Formula	System	Method	Remark	Reactive adsorption energy relative to the gas-phase molecule (negative = exothermic) [eV]
ClF<sub>3</sub>/wz-ZnO(10-10) (clean)	coverage 0.75 per nm², reacted: split into F2Cl (on O and Zn) and F (on Zn), 1 Cl-F bond opened	rev-vdW-DF2//r2SCAN+rVV10	not checked against measurements; other products may be lower	-2.68
HBr/a-Si<sub>3</sub>N<sub>4</sub> (4.3 F nm⁻², 4.3 NH nm⁻²)	coverage 0.86 per nm², reacted: split into Br (unbound) and H (on N), 1 Br-H bond opened	rev-vdW-DF2//r2SCAN+rVV10	not checked against measurements; one small patch, and a learned potential made the glass; the surface is metastable, as it has a lower form; other products may be lower	-0.51
GaMe3 adsorbed on bare rutile GeO2(110)	coverage 0.93 per nm², reacted: split into GaC2H6 (on O) and CH3 (on Ge), 1 Ga-C bond opened	ωB97M-V//r2SCAN+rVV10	not checked against measurements; depends on the slab's thickness; other products may be lower	-2.84
AlMe2(OiPr) adsorbed on fluorinated rutile TiO2(110), with 5.2 terminal F and 5.2 bridging F per nm²	coverage 0.87 per nm², reacted: split into AlC3H7O (on F and O) and C2H6 (unbound), 2 Al-C bonds opened and 1 C-C bond formed	rev-vdW-DF2//r2SCAN+rVV10	not checked against measurements; electrons probably enter the slab's conduction band, so it's sensitive to the cell and method; depends on the slab's thickness; counts from the monomer, though the vapour can be largely dimers; the surface is metastable, as it has a lower form; other products may be lower	-4.32